Computed values

| Formula | Symmetry | System | Functional | ΔHf [eV per atom] | lab value |
|---|---|---|---|---|---|
| Tm3Cu4Ge4 | Immm | - | r2SCAN meta-GGA | -0.7 | - |
| K1 Sc1 Te2 | R-3m | - | r2SCAN+rVV10 | -1.5 | - |
| Ge1 O6 Rb2 Te1 | R3 | - | r2SCAN meta-GGA | -1.6 | - |
| Ba1 F5 Y1 | C2/c | - | r2SCAN meta-GGA | -4.4 | - |
| strontium cyanamide (SrCN2) | I4/mcm | - | r2SCAN meta-GGA | -1.0 | SrCN2 (phase not stated): formation enthalpy = -72.5 kcal/mol (298 K) |
| Ba2FeNbO6 | Fm-3m | - | r2SCAN meta-GGA | -2.9 | - |
| Ni6 Sn6 Ta5 | P31 | - | r2SCAN meta-GGA | -0.2 | - |
| RhSn | Pnma | - | GGA-PBEsol | -0.5 | - |
| F6 Ge1 Pb1 | R-3 | - | r2SCAN meta-GGA | -2.7 | - |
| Hg1 Pt2 Sc2 | Pmma | treated as non-magnetic | r2SCAN+rVV10 | -1.0 | - |
| Al2 Ba1 Pt2 | I4/mmm | - | r2SCAN meta-GGA | -1.0 | - |
| Th2Ir2Pb | Cmmm | - | GGA-PBEsol | -0.7 | - |
| MgCoGa2 | Pnma | - | r2SCAN meta-GGA | -0.2 | - |
| As2 Ba2 Cd1 | Cmc21 | - | r2SCAN meta-GGA | -1.2 | - |
| Ac3Au2Si2 | C2/m | - | r2SCAN meta-GGA | -0.8 | - |
| Al2W3O12 | Pbcn | - | r2SCAN meta-GGA | -2.6 | - |
| Ir1 P1 Ru1 | Pnma | - | GGA-PBEsol | -0.4 | - |
| Cu3 Se2 Tl1 | C2/m | - | r2SCAN meta-GGA | -0.2 | - |
| Bi1 Sb1 Te3 | R3m | - | r2SCAN+rVV10 | -0.2 | - |
| Ge1 S4 Ta1 | P3m1 | - | r2SCAN+rVV10 | -0.7 | - |
| Ac1 Al1 O3 | Pnma | - | r2SCAN meta-GGA | -3.5 | - |
| lime (calcium oxide) | - | - | r2SCAN meta-GGA | -3.2 | formation enthalpy = -634.9 kJ/mol (cubic, 298 K) |
| vanadyl arsenate (VO(AsO4)) | P4/n | - | r2SCAN meta-GGA | -1.9 | - |
| Cs1 F6 Ni1 Rb1 | F-43m | - | r2SCAN meta-GGA | -2.5 | - |
| Be1 Os2 Si1 | Fm-3m | - | r2SCAN meta-GGA | -0.3 | - |
| Ca1 Rh1 Si1 | P21/c | - | r2SCAN meta-GGA | -0.9 | - |
| La1 Pd1 Si2 | Cmcm | - | GGA-PBE | -0.9 | - |
| BaAg2Si2 | I4/mmm | - | GGA-PBE | -0.3 | - |
| Co1 Fe1 Si2 | P21 | - | r2SCAN meta-GGA | -0.4 | - |
| ordered Sn0.5Ge0.5S | Pmc21 | - | rev-vdW-DF2 | -0.4 | - |
| LiSrAl4O6N | P31c | - | r2SCAN meta-GGA | -2.9 | - |
| Ag1 Be1 Cu1 I4 | I-4 | - | r2SCAN meta-GGA | -0.4 | - |